{"formula": "YMg2Pd4Zn", "sg": "R-3m", "xc": "r2SCAN", "ωp [eV]": 5.79, "√⟨v_F²⟩ [×10⁵ m/s]": 7.12, "ρ0λ product [×10⁻¹⁶ Ω m²]": 11.0, "ωp,min [eV]": 5.04, "ωp,max [eV]": 6.13, "ρλ along the most favorable axis [×10⁻¹⁶ Ω m²]": 9.89}
{"formula": "Pd3CuGa", "sg": "Cmcm, orthorhombic", "xc": "r2SCAN", "electron occupation of the 4d subshell per palladium atom": 9.4, "centre of gravity of the occupied Pd 4d states with respect to the Fermi energy [eV]": -3.07, "electron occupation of the 3d subshell per copper atom": 9.8, "centre of gravity of the occupied Cu 3d states with respect to the Fermi energy [eV]": -2.51, "electron occupation of the 4s subshell per gallium atom": 1.2, "centre of gravity of the occupied Ga 4s states with respect to the Fermi energy [eV]": -7.28}